{"compound": "half-Heusler hafnium nickel tin", "space_group": "F-43m, cubic", "system": "point defect Sb(Sn), 1 in every 8 substituted", "method": "DFT (r2SCAN)", "remark": "doubtful: it includes the strain energy of another functional's geometry", "substitutional energy [eV]": -0.05}
{"compound": "gamma-germanium nitride", "system": "point defect S(N), 1 in every 16 substituted", "method": "DFT (PBEsol)", "remark": "doubtful", "substitutional energy [eV]": 2.49}
{"compound": "ordered InAs0.5Sb0.5", "space_group": "P4mm, tetragonal", "system": "point defect Ge(As) (site 1 of 4), 1 in every 8 substituted", "method": "DFT (PBE)", "substitutional energy [eV]": 0.28}
{"compound": "Ga2AlPAs2", "space_group": "P3m1", "system": "Te substituting for As (next to 4 Ga), 1 in 8", "method": "PET-OMat-S (machine-learned potential)", "substitutional energy [eV]": 0.53}